Computed values

At the HSE06 level, calcium incorporated on the silicon sublattice in orthorhombic disilicon dinitride oxide (Cmc2$_{1}$, no. 36) shows a zero-phonon line energy E$_{ZPL}$ for capture of an electron by the defect with charge -1 of 4.31 eV, a Franck-Condon shift d$_{FC}$ for capture of an electron by a center of charge -1 of 1.81 eV, a mean phonon energy ħω for electron capture at q = -1 of 73 meV, a classical electron capture barrier ΔE$_{b}$ (initial charge -1) of 0.86 eV, a photoluminescence peak energy for radiative recombination of a conduction-band electron with the defect in charge state -1 of 2.50 eV and an emission bandwidth at 300 K for electron capture by a center of charge -1 of 0.91 eV.

At the HSE06 level, interstitial potassium in cubic carbon (Fd$\bar{3}$m, no. 227) (remark: the carriers may be the host's own; a lower state may be missing; not converged with the cell's size; this method missed its lab check on levels) shows a ZPL for capture of a valence-band hole (initial charge state 0) of 2.70 eV, a reorganisation energy λ for hole capture by a centre of charge 0 of 0.17 eV, a ⟨ħω⟩ (h⁺ capture, initial q = 0) of 91 meV, a lower-bound Huang-Rhys factor for capture of a hole by the defect with charge 0 of 1.9, a classical barrier for nonradiative hole capture in charge state 0 of 9.23 eV and a peak emission energy E$_{em}$ for hole capture at charge 0 (if radiative) of 2.53 eV.

At the r²SCAN+rVV10 with HSE06 band edges level, copper incorporated on the arsenic sublattice in monoclinic arsenic(III) selenide (C2/m, no. 12) (Wyckoff position 4i, 6-fold coordinated by Se, average bond length 2.68 Å) (remark: this method missed its lab check on levels) shows a ZPL for capture of a valence-band hole (initial charge state -2) of 0.60 eV.

At the r²SCAN with HSE06 band edges level, interstitial Ti in HfZrO4 (Cmmm) (remark: a lower state may be missing; an unsure finite-size correction) shows a ZPL for capture of a valence-band hole (initial charge state +3) of 2.88 eV, a reorganisation energy λ for hole capture by a centre of charge +3 of 1.01 eV, a ⟨ħω⟩ (h⁺ capture, initial q = +3) of 69 meV, a lower-bound Huang-Rhys factor for capture of a hole by the defect with charge +3 of 14.6, a classical barrier for nonradiative hole capture in charge state +3 of 0.87 eV and an emission FWHM at 300 K for hole capture in charge state +3 of 0.67 eV.

At the r²SCAN with HSE06 band edges level, nitrogen incorporated on the oxygen sublattice in monoclinic zirconium oxide (4e site, 3 Zr + 1 O neighbors, mean distance 2.21 Å) (remark: this method missed its lab check on levels) shows a zero-phonon line energy E$_{ZPL}$ for capture of an electron by the defect with charge 0 of 3.16 eV, a Franck-Condon shift d$_{FC}$ for capture of an electron by a center of charge 0 of 0.99 eV, a mean phonon energy ħω for electron capture at q = 0 of 55 meV, a lower bound on the HR factor for electron capture at charge 0 of 18.0, a classical electron capture barrier ΔE$_{b}$ (initial charge 0) of 1.20 eV and an emission bandwidth at 300 K for electron capture by a center of charge 0 of 0.62 eV.

At the DD-RSH-CAM level, interstitial ruthenium in B-tantalum(V) oxide (remark: a lower state may be missing; this method missed its lab check on levels) shows a ZPL for capture of a valence-band hole (initial charge state +2) of 2.96 eV, a reorganisation energy λ for hole capture by a centre of charge +2 of 1.08 eV, a ⟨ħω⟩ (h⁺ capture, initial q = +2) of 65 meV, a lower-bound Huang-Rhys factor for capture of a hole by the defect with charge +2 of 16.7, a classical barrier for nonradiative hole capture in charge state +2 of 0.82 eV and a peak emission energy E$_{em}$ for hole capture at charge +2 (if radiative) of 1.89 eV.

According to HSE06, Mn on Si's site in 4H-SiC (P63mc) (on the 2a site with 4 C neighbours at a mean 1.88 Å) (remark: this method missed its lab check on levels) has a zero-phonon line energy E$_{ZPL}$ for capture of an electron by the defect with charge 0 of 1.64 eV, a Franck-Condon shift d$_{FC}$ for capture of an electron by a center of charge 0 of 0.38 eV, a mean phonon energy ħω for electron capture at q = 0 of 87 meV, a lower bound on the HR factor for electron capture at charge 0 of 4.4, a classical electron capture barrier ΔE$_{b}$ (initial charge 0) of 1.03 eV and a photoluminescence peak energy for radiative recombination of a conduction-band electron with the defect in charge state 0 of 1.26 eV.

According to r²SCAN with HSE06 band edges, interstitial titanium in orthorhombic tritantalum pentanitride (remark: a lower state may be missing; a charge may not be stable) has a ZPL for capture of a valence-band hole (initial charge state +3) of 1.51 eV, a reorganisation energy λ for hole capture by a centre of charge +3 of 0.62 eV, a ⟨ħω⟩ (h⁺ capture, initial q = +3) of 48 meV, a lower-bound Huang-Rhys factor for capture of a hole by the defect with charge +3 of 12.9, a classical barrier for nonradiative hole capture in charge state +3 of 0.32 eV and an emission FWHM at 300 K for hole capture in charge state +3 of 0.48 eV.

According to DD-RSH-CAM, interstitial W in InAl7N8 (Cm) (an ordered alloy) (remark: a lower state may be missing; this method missed its lab check on levels) has a ZPL for capture of a valence-band hole (initial charge state +2) of 2.65 eV, a reorganisation energy λ for hole capture by a centre of charge +2 of 0.64 eV, a ⟨ħω⟩ (h⁺ capture, initial q = +2) of 82 meV, a lower-bound Huang-Rhys factor for capture of a hole by the defect with charge +2 of 7.8, a classical barrier for nonradiative hole capture in charge state +2 of 1.58 eV and a peak emission energy E$_{em}$ for hole capture at charge +2 (if radiative) of 2.01 eV.

At the r²SCAN with HSE06 band edges level, interstitial ruthenium in monoclinic ordered Sc$_{0.125}$Al$_{0.875}$N (Cm, no. 8) (alloy with an ordered atomic arrangement) (remark: a lower state may be missing; an unsure finite-size correction) shows a ZPL for capture of a valence-band hole (initial charge state +1) of 3.14 eV, a reorganisation energy λ for hole capture by a centre of charge +1 of 1.31 eV and an emission FWHM at 300 K for hole capture in charge state +1 of 0.69 eV.

According to r²SCAN with HSE06 band edges, interstitial Cl in α-Ga2O3 (R-3c) (remark: a lower state may be missing; the guest may have taken a host atom's site) has a ZPL for capture of a valence-band hole (initial charge state -1) of 2.71 eV, a reorganisation energy λ for hole capture by a centre of charge -1 of 1.24 eV, a ⟨ħω⟩ (h⁺ capture, initial q = -1) of 43 meV, a lower-bound Huang-Rhys factor for capture of a hole by the defect with charge -1 of 28.8, a classical barrier for nonradiative hole capture in charge state -1 of 0.44 eV and an emission FWHM at 300 K for hole capture in charge state -1 of 0.66 eV.

According to HSE06, fluorine incorporated on the selenium sublattice in cristobalite-like germanium(IV) selenide (I$\bar{4}$2d, no. 122) (remark: a charge may not be stable; this method missed its lab check on levels) has a zero-phonon line energy E$_{ZPL}$ for capture of an electron by the defect with charge 0 of 1.23 eV, a Franck-Condon shift d$_{FC}$ for capture of an electron by a center of charge 0 of 0.64 eV, a mean phonon energy ħω for electron capture at q = 0 of 25 meV, a lower bound on the HR factor for electron capture at charge 0 of 25.3, a classical electron capture barrier ΔE$_{b}$ (initial charge 0) of 0.14 eV and a photoluminescence peak energy for radiative recombination of a conduction-band electron with the defect in charge state 0 of 0.60 eV.

According to r²SCAN with HSE06 band edges, beryllium incorporated on the lead sublattice in orthorhombic lead zirconium oxide (Pbam, no. 55) (Wyckoff site 4g, coordinated by 4 O atoms, average bond length 2.50 Å) (remark: a lower state may be missing; may be too deep) has a ZPL for capture of a valence-band hole (initial charge state -2) of 3.27 eV, a reorganisation energy λ for hole capture by a centre of charge -2 of 0.71 eV, a ⟨ħω⟩ (h⁺ capture, initial q = -2) of 43 meV, a lower-bound Huang-Rhys factor for capture of a hole by the defect with charge -2 of 16.7, a classical barrier for nonradiative hole capture in charge state -2 of 2.30 eV and an emission FWHM at 300 K for hole capture in charge state -2 of 0.50 eV.

At the r²SCAN with HSE06 band edges level, Mo on Li's site in ferroelectric LiNbO3 (R3c) (remark: an unsure finite-size correction) shows a ZPL for capture of a valence-band hole (initial charge state +4) of 2.70 eV, a reorganisation energy λ for hole capture by a centre of charge +4 of 1.02 eV, a ⟨ħω⟩ (h⁺ capture, initial q = +4) of 72 meV, a lower-bound Huang-Rhys factor for capture of a hole by the defect with charge +4 of 14.2, a classical barrier for nonradiative hole capture in charge state +4 of 0.69 eV and an emission FWHM at 300 K for hole capture in charge state +4 of 0.68 eV.

According to r²SCAN with HSE06 band edges + a polaron self-interaction correction, lithium incorporated on the aluminum sublattice in alpha-aluminium oxide (R$\bar{3}$c, no. 167) has a zero-phonon line energy E$_{ZPL}$ for capture of an electron by the defect with charge -1 of 5.68 eV, a Franck-Condon shift d$_{FC}$ for capture of an electron by a center of charge -1 of 1.41 eV, a mean phonon energy ħω for electron capture at q = -1 of 78 meV, a lower bound on the HR factor for electron capture at charge -1 of 18.0, a classical electron capture barrier ΔE$_{b}$ (initial charge -1) of 3.24 eV and an emission bandwidth at 300 K for electron capture by a center of charge -1 of 0.82 eV.

At the r²SCAN with HSE06 band edges + a polaron self-interaction correction level, beryllium incorporated on the aluminum sublattice in monoclinic ordered Ga$_{0.125}$Al$_{0.875}$N (Cm, no. 8) (ordered alloy, Wyckoff position 4b, coordinated by 4 N at an average distance of 1.89 Å) (remark: this method missed its lab check on levels) shows a zero-phonon line energy E$_{ZPL}$ for capture of an electron by the defect with charge 0 of 4.02 eV, a Franck-Condon shift d$_{FC}$ for capture of an electron by a center of charge 0 of 1.09 eV, a mean phonon energy ħω for electron capture at q = 0 of 64 meV, a lower bound on the HR factor for electron capture at charge 0 of 17.0, a classical electron capture barrier ΔE$_{b}$ (initial charge 0) of 1.97 eV and an emission bandwidth at 300 K for electron capture by a center of charge 0 of 0.68 eV.